TASK on r²SCAN geometries gives P63mc 4H-SiC with 0.781% substitution of C by Te (3.8×10²⁰ cm⁻³) (neutral dopants in a periodic supercell, hexagonal site with 4 Si neighbours, lattice fixed at the undoped host's r2SCAN values, site symmetry m, without spin-orbit coupling) (remark: not checked against measurements; another form is close in energy, and other methods may prefer it) a theoretical mean energy of the second-lowest impurity band in the gap relative to the VBM of 2.26 eV, a theoretical second-lowest in-gap impurity band bottom above the VBM of 2.01 eV, a theoretical E_top of the second-lowest in-gap impurity band − E_VBM of 2.39 eV, a fractional occupancy of the second-lowest impurity band within the band gap of 100 %, a Te-projected weight of the second-lowest impurity band within the bandgap of 5 % and a fraction on the neighbours of Te of the second-lowest impurity band in the gap of 24 %.